## Li1 O6 Ta1 Te1 (space group #163)
DD-RSH-CAM with spin-orbit coupling results
calculated excess of the least direct gap over the band gap by DD-RSH-CAM: 0.13 eV